First-principles data

Within DFT (r2SCAN), an O atom (neighbours Zn at 1.96 Å (which has 4 O), Zn at 2.14 Å (4 O), In at 2.14 Å (6 O), In at 2.21 Å (3 O); 2.95 Å from the defect) at an O vacancy (charge 0; the missing O was bonded to 2 In and 1 Zn; nearest metals In at 1.6 Å, In at 1.9 Å, Zn at 3.4 Å, Zn at 3.4 Å and Zn at 3.5 Å) in InGaZnO4 in a low-density amorphous state at 5.53 g/cm³ (remark: such values missed their lab check; a learned potential made the glass) is found to have an oxygen-17 quadrupolar coupling C_Q of 2.08 MHz and an electric field gradient asymmetry parameter of 0.50.